Simulation summary

We ran r2SCAN+rVV10//rev-vdW-DF2 on *CH3C(CH)(CH3)NH2 + *O → *CH3C(C)(CH3)NH2 + *OH on Mo(110) (remark: not checked against measurements) and found that its Δ_rE for separately adsorbed species is 0.53 eV.
We ran DFT (r2SCAN) on O-deficient, Lu-doped monoclinic Hf0.5Zr0.5O2 (P21/c), 6.25% of cation sites holding Lu and 1.56% of O sites empty for charge neutrality (in-plane lattice fixed to the polar phase's (001) plane at +2% biaxial strain, most stable orientation of this phase, one Hf15Zr15Lu2O63 special quasirandom structure) (remark: not checked against measurements) and found that its average low-frequency dielectric constant at constant strain is 18.6, its out-of-plane static dielectric constant at constant strain, long and twofold axes lying in the film plane is 20.8, its mean optical dielectric constant is 4.62, its lowest principal static κ at fixed strain is 15.9, its intermediate principal value of the clamped static dielectric tensor is 19.1 and its maximum principal value of the clamped static dielectric tensor (constant strain) is 20.8.
When the P63mc phase of ZnO incorporating 2.6×10²¹ S atoms per cm³ in place of 6.25% of its O atoms (neutral dopants in a periodic supercell, undoped r2SCAN lattice parameters, without SOC) is calculated with LAK on r2SCAN geometries (remark: not checked against measurements), the cell volume times rms matrix element of the dopant potential between conduction states separated by 0.60 Å⁻¹ and lying 1.05 eV from the band edge is 42 eV Å³.
When an ordered monolayer of the sulfonic acid C8H18O3S (R-SO3H → RSO3* + H*, R = octyl, H* on a surface anion) on bare monoclinic HfO2(001) (2.53 molecules per nm², 2 per cell) is calculated with rev-vdW-DF2 (remark: not checked against measurements; includes a rearrangement of the surface), the grafting energy per molecule from the vapour onto the ungrafted surface (favourable when negative) is -3.54 eV and the areal reaction energy ΔE/A (uncoated surface and gas as reference, ΔE < 0 favorable) is -9.0 eV/nm².
We ran ωB97X-D3(BJ) on gaseous ZrF4(NCMe) (name: (acetonitrile)tetrafluorozirconium) and found that its zero-point energy is 1.512 eV.
When a Ga atom (bonded to 4 O; 3.39 Å from the defect) at interstitial H (charge +1; as a hydroxyl; nearest metals Ga at 2.3 Å, In at 2.5 Å, In at 2.5 Å, Ga at 2.7 Å and Ga at 2.9 Å) in non-crystalline In-Ga oxide of metal composition In:Ga = 1:2 is calculated with DFT (r2SCAN) (remark: not checked against measurements; a learned potential made the glass; without the cell's charged background, about 0.2 eV higher per unit of positive charge; with the core hole its sign may differ), the Ga 1s binding energy shift in the initial-state approximation, relative to the Ga mean in the pristine film is 0.32 eV and the defect-induced initial-state shift in the Ga 1s binding energy of the same atom is -0.03 eV.
When the etch step (*O)3Si(CH3) + HF(g) → (*O)3SiF + CH4(g) (HF replacing CH3) on amorphous SiO2 with 4.1 Si-CH3 per nm² (initial bond lengths at one Si site: Si–O 1.62, 1.64, 1.67 Å, Si–C 1.85 Å, cell area 1.45 nm²) is calculated with HSE06-D3(BJ)//r2SCAN+rVV10 (remark: not checked against measurements; one patch of a glass that a learned potential made; one site of one small amorphous model), the pre-reaction adsorption energy, negative for a bound state is -0.40 eV.
We ran DFT (r2SCAN) on Co substituting for Cu at the unstable stacking fault for 1/2[1-10] slip on (110) in Cu (Fm-3m) (remark: not checked against measurements) and found that its segregation energy at the site closest to the fault plane (negative = bound) is 0.076 eV and its segregation energy at the lowest-energy site near the fault (negative = bound) is 0.005 eV.
When gas-phase ligand exchange between TiBr4 and AlI3 to form TiBr3I and AlBrI2 is calculated with PBE0-D3(BJ)//ωB97X-D3(BJ) (remark: not checked against measurements), the 298 K reaction enthalpy is 1.9 kJ mol⁻¹.
When the Ta adatom on Si-terminated C40 TaSi2(10-11) (top atoms shifted to the lowest form found in the cut's own cell) is calculated with DFT (r2SCAN) (remark: this method missed its lab check on pure metals' adatoms; its lowest form is Ta on Si's site plus Si adatom; a lower path may exist), the saddle-point energy E_sp for jumps transverse to [010], measured from the unreconstructed defect is 1.60 eV.
When the reaction Mo(CO)5* + H2 → Mo(CO)4(H2)* + CO on amorphous Si3N4 with 4.3 NH2 and 4.3 NH per nm², carrying the product of Mo(CO)6 → Mo(CO)5* + CO (1.16 nm² cell) is calculated with rev-vdW-DF2//r2SCAN+rVV10 (remark: not checked against measurements; its edge-sharing tetrahedra may be unusually reactive; one patch of a glass that a learned potential made; the ligand could probably leave far faster unaided; the slab has a lower form), the activation barrier relative to the adsorbed state is 1.47 eV and the ΔE‡ relative to the separated reactants is 1.37 eV.
We ran B2GP-PLYP-D3(BJ)//ωB97X-D3(BJ) on SbH2(SH) → SbH(SH) + H (gas phase) (remark: not checked against measurements) and found that its ΔE_diss(0 K) is 2.57 eV.
When the reaction Si-O + HF → Si-F + H-O of one molecule with one Si-O bond in amorphous phase of Si4O5N2 (one 1.62 Å bond taken as typical, in a 131° Si–O–Si linkage with 4 O on the attacked Si and 2 Si on the leaving-group O, once the product has formed) is calculated with r2SCAN+rVV10 (remark: a learned potential made the glass), the Bader effective charge of the Si being attacked is 3.29 e, the net Bader charge on the departing O is -1.50 e, the QTAIM charge of the molecule's F atom is -0.84 e and the Bader charge of the transferred hydrogen is 0.68 e.
We ran PBEsol + transition-state theory with r2SCAN vibrations on Al3Ta (I4/mmm) (0.2 at.% excess Al, D022 structure) (remark: the same calculation in r2SCAN missed its lab check on diffusion in compounds; a lower path may exist) and found that its Arrhenius activation energy of the basal-plane mass-transport diffusion coefficient of Al (not the tracer coefficient) at 300 °C is 3.06 eV, its lg(D_⊥c/(cm²/s)) of Al, net-transport non-tracer diffusivity, T = 100 °C is -41.6, its lg(D_⊥c/(cm²/s)) of Al, net-transport non-tracer diffusivity, T = 300 °C is -27.2 and its lg(D_⊥c/(cm²/s)) of Al, net-transport non-tracer diffusivity, T = 400 °C is -23.2.
When gaseous SnCl3Br⁺ (doublet, cation of: bromotrichlorotin) is calculated with ωB97X-D3(BJ), the highest Hirshfeld spin population among the chlorine atoms is 0.34 and the integrated spin density on the Br atom (Hirshfeld partitioning) is 0.66.
When the loss of one H atom from adsorbed CHNH2 to the Co(0001) surface, leaving CHNH* and H* is calculated with RPBE//rev-vdW-DF2 (remark: not checked against measurements), the Δ_rE for separately adsorbed species is -0.40 eV.